Simulation summary

PBE predicts that monoclinic Zn2Sn2P3As in #5 (under biaxial strain of -1% in the (010) plane) has an electron band mass of 0.04 m_e.

rVV10 predicts that SiTeBr2 in C2/m has a lattice constant a of 15.11 Å, a unit-cell parameter b of 3.424 Å, a lattice parameter c of 9.812 Å, a calculated density of 4.551 g/cm3, a mean nearest-neighbour distance of 2.532 Å and an angle β between the conventional lattice vectors a and c of 114.9 deg.

PBE gives a free-standing 2D crystal of PbBi2Se4 a calculated lowest direct bandgap of 1.206 eV.

PBE predicts that Al2SbAs in P-4m2 has an electron band mass of 0.11 m_e.

PBEsol predicts that tetragonal KLaHf2O6 in #121 (uniaxial [001] strain of -1.5%) has a lattice constant a of 5.713 Å, a lattice parameter c of 8.198 Å, a calculated density of 7.833 g/cm3, a mean nearest-neighbour distance of 2.167 Å, a shortest bond length from K to its first coordination sphere of 2.719 Å and a d_max from K to its first coordination shell of 3.516 Å.

r²SCAN predicts that hexagonal YAgGe in #189 (uniaxial [11-20] strain of -2%) has a calculated energy gap of 0.0 eV.

r²SCAN predicts that a sheet of CdSnBr6 has a conduction band minimum below the vacuum level of 5.2 eV.

r²SCAN gives monoclinic TiSn2Si3O12 in #3 (under biaxial strain of +2% in the (100) plane, other dimensions fixed) a calculated lowest direct bandgap of 4.098 eV.

rSCAN predicts that monoclinic Ga2Al2P3Sb in #6 has an electron band mass of 0.29 m_e.

PET-OMAD-S (machine-learned potential) predicts that orthorhombic YScInN3 in #44 (under biaxial strain of -0.8% in the (001) plane) has a strain-induced change in total energy of 1.858 meV atom⁻¹ and a ⟨σ∥⟩ (tension positive) of -2.941 GPa.

PBE gives NaLaHf2O6 in Amm2 (at 2 GPa) (remark: doubtful) an electron band mass of 0.92 m_e.

MACE-MPA-0 (machine-learned potential) gives rhombohedral InAl3O6 in #146 an elastic modulus C44 of 98.89 GPa.

PBEsol predicts that trigonal GeSi3O8 in #143 has an average volume per atom of 16 Å^3/atom.

PET-OMAD-S+D3(BJ) (machine-learned potential) predicts that monoclinic ScSbSeTe2 in #11 (under biaxial strain of -3% in the (001) plane) has a strain-induced change in total energy of 11.25 meV atom⁻¹ and a ⟨σ∥⟩ (tension positive) of -2.288 GPa.

AM05 predicts that orthorhombic In2AlAs2Sb in #44 (remark: without LO-TO splitting) has a highest Γ-point phonon frequency of 331 cm-1.

PBEsol gives monoclinic Ge7C in #12 (under biaxial strain of +2.25% in the (001) plane) a calculated energy gap of 0.0 eV.